First-principles data

| Compound | System | Method | Remark | Energy of the substitutional Mn above the most stable state of Mn there [eV] | Energy of the pair of substitutional Mn and a vacancy on Cu sites above the most stable state of Mn there [eV] |
|---|---|---|---|---|---|
| Mn diffusion along the coincidence interface of Cu(111) with Mo(110) | matched at 10:8 surface cells, rotated by 5.3°, Mo strained by 0.3% and -1.7% | PBEsol | the same calculation in r2SCAN missed its lab check; an idealized interface | 0.00 | 1.05 |